Computed values

When Bi$_3$AuSr [Pmn2$_1$] is calculated with r²SCAN+rVV10, the hyperbolic bandwidth is 0.00 eV and the interband ε$_2$ averaged over 800–2500 nm is 33. When Ni$_2$YSi$_3$ [I4/mmm] is calculated with r²SCAN, the hyperbolic bandwidth is 0.00 eV and the interband ε$_2$ averaged over 800–2500 nm is 29. We ran r²SCAN on Zr10IrSb5 [I422] and found that its hyperbolic bandwidth is 0.00 eV and its interband ε$_2$ averaged over 800–2500 nm is 43. When Mg4Pt2Ga3 [C2/m] is calculated with r²SCAN, the hyperbolic bandwidth is 0.00 eV and the interband ε$_2$ averaged over 800–2500 nm is 44.